[r2SCAN meta-GGA] B1 Ca1 N1 O5 [P3₁21]: theoretical energy gap = 3.72 eV
[DFT (PBEsol)] CeZnIn [P63/mmc], +0.75% biaxial strain in the (11-20) plane: theoretical energy gap = 0.00 eV
[r2SCAN+D3(BJ)] Ga8TeSe4S3 [P3m1], at 1 GPa: theoretical direct band gap = 0.737 eV
[DFT (PBEsol)] Ag3 S1 Se3 Ta1 [R3m], (112̄0) biaxial strain, ε = -2%: electron band mass = 0.47 m_e